First-principles data

According to r²SCAN, an orthorhombic Co₅Ge₃(221) slab (Cmmm) (terminated by CoGe over Co₃Ge) has a surface energy of 1.4 J/m^2.

At the r2SCAN+rVV10 level, a hexagonal AuBaP(10-12) slab (P6₃/mmc) (terminated by AuP over 2 Ba) shows a surface energy of 0.8 J/m^2.

At the r²SCAN level, an orthorhombic ZrGd₂O₅(110) slab (Cmcm) (terminated by 2 O over O) shows a surface energy of 0.8 J/m^2.

According to r²SCAN, a L12 IrMn₃(110) slab (terminated by a half-occupied layer of MnIr over 2 Mn) has a surface energy of 2.2 J/m^2.